CaAl2S4 (calcium thioaluminate) [Cccm] was studied in r²SCAN+D3(BJ)-ATM, where its formation energy equals -1.7 eV per atom.
Cs4Na3LiSe4 [I-42m] was studied in r²SCAN, where its formation energy equals -1.3 eV per atom.
Within SCAN, TiCrSn2O8 [Immm] (remark: doubtful: it includes the strain energy of another functional's geometry) is found to have a formation energy of -2.3 eV per atom.
Ba5CaSr3Mg3 [Cmm2] was studied in PET-MAD-S 1.6 (machine-learned potential), where its formation energy equals 0.0 eV per atom.
Within DFT-LDA, Al4As3Bi [P-43m] is found to have a formation energy of -0.3 eV per atom.
Hf3PtAl3Si2 [P-62m] was studied in TPSS, where its formation energy equals -0.7 eV per atom.
Within DFT-LDA, ScInN2 [P2/m] is found to have a formation energy of -1.1 eV per atom.
TaRu4Al3 [P4/mmm] was studied in HSE (remark: doubtful: it includes the strain energy of another functional's geometry), where its formation energy equals -0.9 eV per atom.